DFT results

formula & space group & theory & mean electron mass [m_e] \\
\hline
rhombohedral Sc$_2$As$_2$STe$_5$ & R3m & BEEF-vdW & 0.28 \\
trigonal MgCd$_5$Se$_4$Te$_2$ & P31m & optB88-vdW & 0.09 \\